Compound; Symmetry; System; Theory; Density of states N(E) averaged over approximately E_F ± 0.4 eV [states/eV per atom]
Ni6ZrGe3Si3; P-6m2, #187; -; DFT (PBEsol); 0.578
Al8Cu2PtRu; C2, #5; (001) in-plane biaxial strain of +0.5%; DFT (PBEsol); 0.452